{"formula": "O vacancy with added H near the amorphous Al₂O₃/amorphous InGaZnO₄ interface", "case": "0.7 Å into the amorphous InGaZnO4 from interface 2", "xc": "DFT-r2SCAN", "remark": "one site in one model; a lower structure may be missing; the passivant doesn't stay bonded at the defect; an unsure charge correction; includes a wider rearrangement of the stack; not checked against measurements", "E_bind (> 0 if bound) relative to interstitial H 4.7 Å into amorphous InGaZnO₄, E_F at VBM (a-InGaZnO₄) [eV]": -0.19, "hydrogen binding energy with respect to interstitial H 4.7 Å into amorphous InGaZnO₄ (positive = bound), Fermi level in the middle of the amorphous InGaZnO₄ band gap [eV]": -0.19, "binding energy of H relative to interstitial H at 4.7 Å into the amorphous InGaZnO₄, positive for bound, E_F at the a-InGaZnO₄ CBM [eV]": -0.19}